Simulation summary

With r2SCAN+rVV10, we obtain for SrGeTeO6(0001) on MoSe2(0001) a work of interfacial separation of 0.311 J m⁻², a minimum interfacial distance of 3.13 Å and an interface dipole Δ of -0.452 eV.

With r2SCAN+rVV10, we obtain for P6222 NbGe2(0001) on I-42m Cu2ZnSiTe4(001) (remark: this method failed a lab check: work of separation) a work of interfacial separation of 1.18 J m⁻².

Calculations on I4/mmm VNi3(112) on Fm-3m Cu(111) with r2SCAN+rVV10 yield a work of interfacial separation of 4.42 J m⁻², a minimum interfacial distance of 2.49 Å and a contact potential difference Φ(VNi3) − Φ(Cu) of 0.0871 eV.

Calculations on CaTiO3(010) on Bi2GeO5(100) with r2SCAN+rVV10 yield a work of interfacial separation of 1.81 J m⁻², a minimum interfacial distance of 1.98 Å and an interface dipole Δ of -0.227 eV.

With r2SCAN+rVV10, we obtain for P63/mmc MnAs(10-10) on R32 Ni3S2(10-11), fit 2 a work of interfacial separation of 1.00 J m⁻², a minimum interfacial distance of 2.29 Å and a contact potential difference Φ(MnAs) − Φ(Ni3S2) of 0.199 eV.

Calculations on the ε-TaN-structured TaN(10−11)–Pb(111) interface with r2SCAN+rVV10 yield a work of separation (WoS) of 1.45 J m⁻², a work of adhesion (limited to the metal's work of cohesion) of 0.931 J m⁻², a contact angle of 0 ° and an equilibrium interface separation d_eq of 2.09 Å.

With r2SCAN+rVV10, we obtain for Na(110) on Ta5Ge3(101) a work of interfacial separation of 1.26 J m⁻², a minimum interfacial distance of 2.87 Å and a contact potential difference Φ(Na) − Φ(Ta5Ge3) of -1.39 eV.

Calculations on SrCaSi(001) on Rb2Se3(110) with r2SCAN+rVV10 yield a work of interfacial separation of 1.03 J m⁻², a minimum interfacial distance of 2.36 Å and an interface dipole Δ of -0.910 eV.

Calculations on Li(110) on Ag(110), coincidence cell 4 with r2SCAN+rVV10 yield a work of interfacial separation of 1.81 J m⁻², a minimum interfacial distance of 2.59 Å and a contact potential difference Φ(Li) − Φ(Ag) of -1.00 eV.

Calculations on CuSe2(010) on TiS2(0001) with r2SCAN+rVV10 (remark: this method failed a lab check: work of separation) yield a work of interfacial separation of 0.326 J m⁻².

Calculations on Ti3InN(100) on Cu(111), coincidence cell 2 with r2SCAN+rVV10 yield a work of interfacial separation of 2.82 J m⁻², a minimum interfacial distance of 2.11 Å and a contact potential difference Φ(Ti3InN) − Φ(Cu) of -1.20 eV.

With r2SCAN+rVV10, we obtain for La2O2S(0001) on trigonal La2O3(0001) a work of interfacial separation of 1.89 J m⁻², a minimum interfacial distance of 2.45 Å and an interface dipole Δ of 0.106 eV.

With r2SCAN+rVV10, we obtain for cubic GaN(110) on SrMg2As2(0001), coincidence cell 2 a work of interfacial separation of 1.36 J m⁻², a minimum interfacial distance of 2.00 Å and an interface dipole Δ of 1.66 eV.

With r2SCAN+rVV10, we obtain for P63/mmc Sr(0001) on C2/c Nb2O5(100) (remark: this method failed a lab check: work of separation) a work of interfacial separation of 2.09 J m⁻².

Calculations on Ti(10-11) on ZrMo2O8(001), coincidence cell 2 with r2SCAN+rVV10 (remark: this method failed a lab check: work of separation) yield a work of interfacial separation of 4.76 J m⁻².

With r2SCAN+rVV10, we obtain for Pt3Si(11-1) on Cu(111), coincidence cell 2 a work of interfacial separation of 3.40 J m⁻², a minimum interfacial distance of 2.37 Å and a contact potential difference Φ(Pt3Si) − Φ(Cu) of 0.539 eV.